{"formula": "Si dangling bond (backed by three Si) with added F near the interface of nitrided SiO2 on Si(001)", "case": "located in Si, interface 1 at a distance of 1.4 Å", "xc": "r2SCAN", "remark": "one site in one model; shallow levels aren't counted; a lower structure may be missing", "stable charge across the gap of Si [e]": 0.00}
{"formula": "V_O near an interface of HfO2/SiO2/Si(110)", "case": "amorphous HfO2 side of the first SiO2/HfO2 boundary, interface 2, depth 2.9 Å, site coordinated to 4 Hf", "xc": "HSE06", "remark": "one site in one model; shallow levels aren't counted; the defect moves or rebonds away from this site; a lower structure may be missing", "stable charge across the gap of Si [e]": 2}
{"formula": "Si dangling bond (backed by two N and one O) with added O near the interface of Si4O5N2 on Si(001)", "case": "1.9 Å deep in a-Si4O5N2, measured from interface 1", "xc": "HSE06", "remark": "one site in one model; shallow levels aren't counted; a lower structure may be missing; the passivant also bonds to other atoms", "stable charge across the gap of Si [e]": -1}
{"formula": "interstitial O near the Si(001)/HfO2 interface", "case": "3.5 Å into the Si from interface 1, the upper (001) face of Si against HfO2, bonded to 2 Si at charge 0", "xc": "HSE06", "remark": "one site in one model; shallow levels aren't counted", "stable charge across the gap of Si [e]": 0.00}